Simulation summary

Al2NP (R3m) (-1.2% biaxial strain in the (0001) plane) was studied in GGA-PBEsol, where its lowest ω_opt(Γ) (< 0 if imaginary) equals 146.3 cm-1.
Within GGA-PBE, a nanosheet of tin diselenide (SnSe2) (-1.5% biaxial strain in its plane) is found to have a lowest ω_opt(Γ) (< 0 if imaginary) of 107.5 cm-1.
Within GGA-PBEsol, Pb2SeTe (R-3m) (at 2 GPa) is found to have a lowest ω_opt(Γ) (< 0 if imaginary) of 61.40 cm-1.
A nanosheet of yttrium chloride (YCl3) (+1.5% biaxial strain in its plane) was studied in PET-OMAD-S (machine-learned potential), where its lowest ω_opt(Γ) (< 0 if imaginary) equals 46.67 cm-1.
Al2PSb (R3m, No. 160) (+2.4% shear strain between [1-100] and [11-20]) was studied in GGA-PBE, where its lowest ω_opt(Γ) (< 0 if imaginary) equals 72.93 cm-1.
PbSi6C4Ge3 (R3m) was studied in MACE-MPA-0 (machine-learned potential) (remark: doubtful: it relaxed to a cell whose proportions differ from the given one's by over 8%), where its lowest ω_opt(Γ) (< 0 if imaginary) equals 15.61 cm-1.
Co4AgCu3 (I4/mmm, No. 139) was studied in SevenNet-l3i5 (machine-learned potential), where its lowest ω_opt(Γ) (< 0 if imaginary) equals 96.23 cm-1.
ScGe2TaO6 (Fm-3m, No. 225) was studied in GGA-PBE, where its lowest ω_opt(Γ) (< 0 if imaginary) equals -255.5 cm-1.
zinc aluminate (ZnAl2O4) (I4/mmm, No. 139) was studied in MACE-MPA-0 (machine-learned potential), where its lowest ω_opt(Γ) (< 0 if imaginary) equals -406.1 cm-1.
Within EAM (force field), Ti3Ni5 (Im-3m, No. 229) is found to have a lowest ω_opt(Γ) (< 0 if imaginary) of -43.64 cm-1.
2H-copper indium oxide (+3.6% biaxial strain in the (0001) plane) was studied in PBE+D3(BJ), where its lowest ω_opt(Γ) (< 0 if imaginary) equals 30.51 cm-1.
InBNAs (P-6m2) was studied in PBE+D3(BJ), where its lowest ω_opt(Γ) (< 0 if imaginary) equals -85.63 cm-1.
anatase titanium dioxide (+2.4% uniaxial strain along [001], other dimensions held) was studied in PET-MAD-S 1.6 (machine-learned potential), where its lowest ω_opt(Γ) (< 0 if imaginary) equals 105.8 cm-1.
InGaAlAs3 (P3m1, No. 156) (-0.75% uniaxial strain along [11-20]) was studied in GFN1-xTB (tight binding), where its lowest ω_opt(Γ) (< 0 if imaginary) equals 10.03 cm-1.
Within GGA-PBE, thallium bismuth sulfide (TlBiS2) (R-3m, No. 166) is found to have a lowest ω_opt(Γ) (< 0 if imaginary) of 37.34 cm-1.
A sheet of WTe2 was studied in SCAN, where its lowest ω_opt(Γ) (< 0 if imaginary) equals 124.8 cm-1.
Experiment gives ZnS (phase not stated) an electronic permittivity of 5.13 (square of refractive index). Within GGA-PBEsol, wurtzite zinc sulfide (P6_3mc, No. 186) is found to have a lowest ω_opt(Γ) (< 0 if imaginary) of 65.12 cm-1 and a mean clamped-ion dielectric constant of 5.991.
Within GGA-PBEsol, hcp magnesium (P6_3/mmc, No. 194) (+2.25% uniaxial strain along [11-20], other dimensions held) is found to have a lowest ω_opt(Γ) (< 0 if imaginary) of 124.8 cm-1.
Within GGA-PBE, indium antimonide-I (+1% biaxial strain in the (111) plane) is found to have a lowest ω_opt(Γ) (< 0 if imaginary) of 161.0 cm-1.
MgSn2Zn3Se6 (P31m, No. 157) was studied in PET-OMat-S+D3(BJ) (machine-learned potential), where its lowest ω_opt(Γ) (< 0 if imaginary) equals 12.26 cm-1.
Within GGA-PBEsol, SiGe (R-3m, No. 166) is found to have a lowest ω_opt(Γ) (< 0 if imaginary) of 72.58 cm-1.
Sc3LaB (Pm-3m) (on the lattice of Sc3LaN) was studied in MACE-MPA-0 (machine-learned potential), where its lowest ω_opt(Γ) (< 0 if imaginary) equals 65.38 cm-1.
Within GGA-PBEsol, Au2AlSn (P-6m2, No. 187) (-2.25% uniaxial strain along [0001]) is found to have a lowest ω_opt(Γ) (< 0 if imaginary) of 43.89 cm-1.
A nanosheet of boron antimonide (BSb) was studied in DFT-LDA, where its lowest ω_opt(Γ) (< 0 if imaginary) equals 137.1 cm-1.